{"formula": "pristine Co(0001)", "case": "surface Co atom (bonded to 9 Co, and to Cl and Al of the adsorbate; level with the adsorbate-free surface's top heavy atom) beside intact adsorbed AlMe2Cl, coverage 1.19 per nm²", "xc": "RPBE ΔSCF on r2SCAN+rVV10 geometries", "remark": "its lab check passed, but had no case like this; partly dissociated, with a bond stretched by over 18%; at best metastable, as a reacted form is lower; about the mean of a spin-split line", "core-level Co 2p3/2 binding-energy shift (relative to the substrate's own line) [eV]": -0.15}
{"formula": "pristine Pt(111)", "case": "Co atom (in C5H5Co; bonded to 5 C, and to 3 Pt of the surface) of the adsorbed product of the step Co(C5H5)(CO)* → Co(C5H5)* + CO* (earlier: CoCp(CO)2 dissociates at its bond to CO), coverage 0.94 per nm²", "xc": "RPBE ΔSCF on r2SCAN+rVV10 geometries", "remark": "not checked against measurements; the program warned about the relaxation's electronic state; the product may have lower forms; less sure for a transition metal in a compound", "core-level Co 2p3/2 binding-energy shift (relative to Co bonded to 7 C in gaseous CoCp(CO)2, after adding the adsorbate-free surface's work function) [eV]": -2.41}
{"formula": "bare Al(111)", "case": "Co atom (in C12H10Co2O6; bonded to 5 C and Co, and to Al of the surface; one of 2 alike) of reacted dicobalt hexacarbonyl tert-butylacetylene (rearranged), coverage 0.91 per nm²", "xc": "r2SCAN ΔSCF on r2SCAN+rVV10 geometries", "remark": "not checked against measurements; other products may be lower; less sure for a transition metal in a compound", "core-level Co 2p3/2 binding-energy shift (relative to Co bonded to 5 C and Co in gaseous CCTBA, after adding the adsorbate-free surface's work function) [eV]": -2.67, "initial-state part of the Co 2p3/2 shift (relative to Co bonded to 5 C and Co in gaseous CCTBA, after adding the adsorbate-free surface's work function) [eV]": -0.54, "final-state (screening) part of the Co 2p3/2 shift (relative to Co bonded to 5 C and Co in gaseous CCTBA, after adding the adsorbate-free surface's work function) [eV]": -2.13}